formula, symmetry, system, functional, result
Ru4Al3B2, P4/mmm, "Vac_B^0 defect, supercell of 36 atoms", r2SCAN, D(E) averaged from about 0.4 eV below to about 0.4 eV above EF 0.385 states/eV per atom
ZrTiSe3Te, P3m1, "Ga_Ti defect, 1 out of 4", HSE06+D3(BJ), substitution energy E_sub 2.7 eV
Ni2Ge, P63/mmc, "Bi_Ge defect, 1 out of 12", r2SCAN, D(E) averaged from about 0.4 eV below to about 0.4 eV above EF 0.568 states/eV per atom
W6Mo(100) surface, C2/m, 9.0 Å thick, r2SCAN, mean NN distance 2.603 Å; distance between the top and bottom atomic planes of the slab 7.410 Å; shortest interatomic distance 2.526 Å
Al5P4As(010) surface, Cm, 5.8 Å thick, r2SCAN, calculated band gap 0.7 eV
Cs2RuCl6, Fm-3m, -, PBEsol, volume per atom 29 Å^3/atom
FeSi, -, "(110)-oriented film, approx. thickness 14 Å, Mn instead of the outermost Fe", rev-vdW-DF2, D(E) averaged from about 0.2 eV below to about 0.2 eV above EF 0.479 states/eV per atom; spin polarization ratio near the Fermi energy -39.93 %; max. atomic spin moment ms 1.323 Bohr magnetons
Ta8Co, I4/mmm, -, r2SCAN, volume per atom 17 Å^3/atom